A15 V3Ge in Pm-3n / optB88-vdW / density of states within about 0.2 eV of the Fermi energy 1.511 states/eV per atom